{"formula": "(101) face of alpha-cristobalite SiO2 carrying 4.9 hydroxyls per square nanometre as single silanols", "case": "Ta atom (in C10H31N5Ta; bonded to 5 N, and to O of the surface) of reacted Ta(NMe2)5 (turned into C10H31N5Ta (with H from the slab, on O)), coverage 0.61 × 10¹⁴ cm⁻²", "xc": "r2SCAN on r2SCAN+rVV10 geometries", "remark": "other products may be lower", "Bader charge of Ta (ground state) [e]": 2.69, "Bader charge of Ta (with the core hole, counting its charge) [e]": 2.40, "adsorbate's gain of Bader electrons with the core hole (which overstates the charge transfer)": 0.20}
{"formula": "aqueous conversion of [Co(SO4)(OH)(H2O)4]⁻ (octahedral, quartet, ligand bound by 1 sulfuryl O) to [Co(SO4)(OH)(H2O)3]⁻ (trigonal bipyramidal, quartet, ligand bound by 1 sulfuryl O)", "case": "balanced by liquid water; ligand, in any protonation state: sulfate", "xc": "LC-ωPBE-D3(BJ)/SMD//B3LYP-D4 with no outer waters", "remark": "not checked against measurements", "standard Gibbs energy change at 25 °C [kJ/mol]": -3.2}